{"formula": "FeI2", "case": "sheet", "xc": "PET-OMat-S (machine-learned potential)", "average two-dimensional elastic modulus E2D [N/m]": 27.52}
{"formula": "Cd4S3SnTe2", "sg": "#107", "xc": "PET-OMat-S (machine-learned potential)", "softest optical mode frequency at q = 0 (negative if unstable) [cm⁻¹]": -97.97}
{"formula": "CHfNTi", "sg": "#160", "xc": "SevenNet-l3i5 (machine-learned potential)", "enthalpy of formation [eV/atom]": -1.39}
{"formula": "AuCoIn2", "sg": "#65", "case": "biaxially strained by +2% in the (100) plane", "xc": "PET-OMat-S (machine-learned potential)", "E(ε) − E(0) [meV per atom]": 5.237, "mean in-plane stress (negative in compression) [GPa]": 2.068}
{"formula": "α-quartz GeO2", "sg": "P3221", "xc": "PBE", "energy per atom referenced to the P6222 structure [meV per atom]": -73.52}
{"formula": "TaVCN", "sg": "Pmm2", "case": "-0.75% uniaxial strain along [100]", "xc": "MACE-MPA-0 (machine-learned potential)", "atomic volume [Å³ per atom]": 10.1}
{"formula": "HfN8TiZr6", "sg": "#10", "case": "+3% strain along the [010] axis, no transverse cell relaxation", "xc": "r2SCAN", "mean nearest-neighbour distance [Å]": 2.257, "shortest bond length from N to its first coordination sphere [Å]": 2.223, "longest N–neighbour distance in the first coordination sphere [Å]": 2.330}
{"formula": "WMoSb2", "sg": "P-6m2", "case": "+0.8% biaxial strain in the (10-10) plane", "xc": "PBEsol", "mean density of states in a window of roughly ±0.2 eV centred on EF [states/eV per atom]": 0.534, "average Fermi velocity [10⁵ m/s]": 4.929}